At the DFT (PBEsol) level, the band of the rock of CH3 bonded to O (mixed with the bend of OH bonded to Si; 7 modes per cell) at the reacting site before the step O-H* + O-Hf(OMe)3* → (O)2Hf(OMe)2* + MeOH (earlier: Hf(OMe)4 monomer binds at O-H and loses OMe as MeOH) on amorphous SiO2 with 4.1 OH per nm² (1.5 nm² cell) (remark: not checked against measurements; one small patch, and a learned potential made the glass) shows an infrared band strength per cell for out-of-plane polarisation of 210 km/mol.
At the DFT (PBEsol) level, the band of the Ge-Cl stretch of Cl bonded to Ge (one mode per cell) at the reacting site before the step Cl* + H* → HCl(g) (at two top atoms that face each other across a trough (Ge-Cl and Ge-H)) on H-terminated Si(110) (apart from the reaction site) (simulation cell of 1.3 nm²) (remark: not checked against measurements; rough, from few k-points) shows a total in-plane IR intensity per cell (both components added) of 40 km/mol.